When Ac4Cu4O4SeS3 (I4mm, No. 107) is calculated with MACE-MPA-0 (machine-learned potential), the E_form is -2.08 eV/atom.